First-principles data

Formula & Symmetry & Case & Functional & Remark & Result \\
\hline
Al$_2$CaBa$_2$As$_4$ & C2/m & - & HLE17 & - & hole mass (harmonic mean over directions) 0.816 m_e \\
TiGeO$_4$ & I$\bar{4}$m2 & (001) biaxial strain, ε = -1.2% & DFT (PBEsol) & - & hole mass (harmonic mean over directions) 1.918 m_e; energy relative to the unstrained cell 2.976 meV/atom; mean in-plane stress, positive in tension -3.646 GPa \\
Mg$_2$Li$_2$AsP & P$\bar{4}$m2 & superlattice with a 1 + 1 repeat & DFT (PBEsol) & - & hole mass (harmonic mean over directions) 0.325 m_e; shear modulus (Hill average) 40.32 GPa; Young's modulus (Hill average) 96.32 GPa; Poisson's ratio (Hill average) 0.194; longitudinal speed of sound in a polycrystal 6.504 km/s; transverse speed of sound in a polycrystal 4.006 km/s \\
ZnBaOTe & P6$_3$mc & - & SCAN+rVV10 & - & hole mass (harmonic mean over directions) 0.347 m_e \\
MgCa$_2$H$_6$ & P$\bar{3}$m1 & - & DFT (r2SCAN) & - & hole mass (harmonic mean over directions) 0.420 m_e \\
Li4OBrI & I4mm & - & DFT (r2SCAN) & - & hole mass (harmonic mean over directions) 2.278 m_e \\
Sn$_3$InC$_3$N & Pm & - & DFT-LDA & - & hole mass (harmonic mean over directions) 0.332 m_e \\
TaLaSrBaO$_6$ & Cm & - & DFT (r2SCAN) & doubtful & hole mass (harmonic mean over directions) 3.285 m_e \\
RbCsSe & F$\bar{4}$3m & - & DFT (r2SCAN) & doubtful & hole mass (harmonic mean over directions) 2.347 m_e \\
GaAlBaTe$_4$ & P$\bar{4}$2m & - & DFT (PBEsol) & - & hole mass (harmonic mean over directions) 0.285 m_e; highest zone-centre vibration of the computed cell 325.2 cm⁻¹; energy of mixing from BaAl2Te4 and BaGa2Te4 in the P4/nbm structure 1.077 meV/atom; shear modulus (Hill average) 14.19 GPa; Young's modulus (Hill average) 35.76 GPa; Poisson's ratio (Hill average) 0.260 \\
Al$_2$Ag$_2$Se$_3$Te & C2 & - & AK13 & doubtful & hole mass (harmonic mean over directions) 0.782 m_e \\
IrScMgGe & F$\bar{4}$3m & - & DFT (PBEsol) & - & hole mass (harmonic mean over directions) 0.420 m_e; shear modulus (Hill average) 31.71 GPa; Young's modulus (Hill average) 88.20 GPa; elastic constant C11 139.8 GPa; elastic constant C12 131.8 GPa \\